Calculated properties

* CdZn4Se4Te (R3m), at 0.5 GPa: LAK calculated direct band gap 0.556 eV